1. amorphous In-Ga-Zn-O (In:Ga:Zn = 4:1:1), In atom (bonded to 5 O; 3.29 Å from the defect) at interstitial H (charge +1; as a hydroxyl; nearest metals In at 2.5 Å, In at 2.6 Å, In at 2.6 Å, In at 2.7 Å and Ga at 2.8 Å): r²SCAN (remark: such values missed their lab check, which had only other elements; a learned potential made the glass) ¹¹⁵In nuclear quadrupole coupling constant (C_Q) 185 MHz, EFG asymmetry parameter η 0.77
2. amorphous InZnO_x (In/Zn = 1/1), In atom (bonded to 5 O; 2.56 Å from the defect) at an O vacancy holding one H (charge -1; as H on metal; the missing O was bonded to 1 In and 3 Zn; nearest metals Zn at 2.2 Å, Zn at 2.2 Å, Zn at 2.2 Å, In at 2.3 Å and Zn at 2.7 Å): LAK on r2SCAN geometries (remark: such values missed their lab check, which had only other elements; a learned potential made the glass; it may ionize in a larger cell; metals trap two of the electrons, and in HSE06 such forms are almost never as stable as charge +1) ¹¹⁵In nuclear quadrupole coupling constant (C_Q) 262 MHz